First-principles data

Task: estimate the harmonic transition-state theory on rev-vdW-DF2 result for the elementary step CH2C(C)CHC* → CH2CCHC* + C* over Ru(0001) in the presence of 9.8 preadsorbed O* per nm² (lateral cell area: 1.02 nm²) (remark: this method missed its lab check on clean surfaces' barriers; the layer rearranges into a higher form than its reference, and a lower one may exist; the barrier may be too high, as the path starts above the reactants' lowest state).
Answer: log10 of the forward rate coefficient in s⁻¹ at 200 °C -7.4, log10 of the forward rate coefficient in s⁻¹ at 300 °C -3.8, log10 of the forward rate coefficient in s⁻¹ at 400 °C -1.3 and log10 of the reverse reaction rate per site in s⁻¹ at unit coverages and 300 °C 4.7

Task: estimate the harmonic transition-state theory on RPBE//rev-vdW-DF2 result for the reaction Rh(acac)(CO)2* + H* → Rh(CO)2* + Hacac* on Rh(111) precovered with 10.2 H per nm² (1.57 nm² cell, Hacac: acetylacetone (enol), acac: acetylacetonate) (remark: the barrier may be too low, as DFT didn't follow the whole path; DFT didn't follow the whole path; may be too fast, as any rise to the separated fragments isn't counted).
Answer: log10 of the forward reaction rate per site in s⁻¹ at unit coverages and 200 °C -7.2, log10 of the forward reaction rate per site in s⁻¹ at unit coverages and 300 °C -3.7 and log10 of the forward reaction rate per site in s⁻¹ at unit coverages and 400 °C -1.2

Q: What does harmonic transition-state theory on r2SCAN+rVV10//rev-vdW-DF2 give for the bond-breaking step that turns adsorbed C2H6 into adsorbed C2H5 plus hydrogen adatom on Co/Si-terminated CoSi2(110) (remark: the same calculation in rev-vdW-DF2 missed its lab check on barriers)?
A: The log10 of the forward rate coefficient in s⁻¹ at 200 °C is 2.3, the log10 of the forward rate coefficient in s⁻¹ at 300 °C is 3.9, the log10 of the forward rate coefficient in s⁻¹ at 400 °C is 5.0, the log10 of the reverse reaction rate per site in s⁻¹ at unit coverages and 300 °C is 4.6 and the log10 of the reaction probability per incident gas molecule at 300 °C is -7.7.

Q: What does harmonic transition-state theory on optB88-vdW//rev-vdW-DF2 give for the reaction MoH2Cp2* → MoHCp2* + H* on Mo(110) precovered with 1.7 (Cp) per nm² (lateral cell area: 1.75 nm²) (remark: the same calculation in rev-vdW-DF2 missed its lab check on clean surfaces' barriers; may be too fast, as any rise to the separated fragments isn't counted)?
A: The log10 of the forward rate coefficient in s⁻¹ at 200 °C is 10.0, the log10 of the forward rate coefficient in s⁻¹ at 300 °C is 10.7, the log10 of the forward rate coefficient in s⁻¹ at 400 °C is 11.1 and the log10 of the reactive uptake coefficient at 300 °C, excluding site blocking by the layer is 0.0.